First-principles data

SnP2O7 in P-1, (001) surface, ending in O over PO, from the bulk band edges / HSE06 hybrid DFT / ionization energy: 9.55 eV
monoclinic Nb12WO33, (10-1) slab, outermost layer O, subsurface a half-occupied layer of Nb, a half-occupied layer of O, O (out of 3 O), a half-occupied layer of Nb, 2 O (out of 3 O), a half-occupied layer of O, a half-occupied layer of Nb and O, from the bulk band edges / r2SCAN meta-GGA / ionization energy: 6.68 eV
MgGa4O7 (magnesium gallium oxide) in C2/c, (40-1) slab, outermost layer MgGa4O7, subsurface MgGa4O7, from the bulk band edges / r2SCAN meta-GGA / ionization energy: 7.81 eV
CdZnTe2 (cadmium zinc telluride) in Cm, (30-1) slab, outermost layer CdTe (out of CdZnTe2), subsurface CdZnTe2, from the bulk band edges / r2SCAN+rVV10 / ionization energy: 5.39 eV